Simulation summary

* alpha-Ta5Si3 in I4/mcm, Fe substituting for Ta (site 3 of 3), 5% Fe: r²SCAN a 6.520 Å, unit-cell parameter c 11.81 Å, average nearest-neighbor distance at the 11-coordinate dopant site 2.838 Å, change in average atomic volume -0.630 %